Calculations on the gas-phase oxidative addition Rh(EtCp)(CO) + CH4 → RhH(EtCp)(CH3)(CO) with ωB97X-D3(BJ) yield a Hirshfeld charge on the Rh in the first reactant of 0.21 e, a C-H distance (reacting bond in the second reactant) of 1.10 Å, a C-H Mayer bond order (reacting bond in the second reactant) of 1.00 and a Hirshfeld charge on the C in the second reactant of -0.17 e.